First-principles data

| Formula | Symmetry | Case | Theory | Median speed (heat carriers along the best direction) [km/s] | Median lifetime (heat carriers along the best direction) [ps] |
|---|---|---|---|---|---|
| tantalum oxide (Ta2O5) | Cmcm | at 600 K | r2SCAN | 2.5 | 3.7 |
| ZnMoN2 | P63/mmc | at 600 K | r2SCAN | 2.9 | 1.3 |